Calculated properties

We ran GGA-PBEsol on monoclinic Mg₂FeTaN₄ (P2/m, no. 10) (remark: not the ground state) and found that its mean Fe-site bond distance (CN = 6) is 2.054 Å.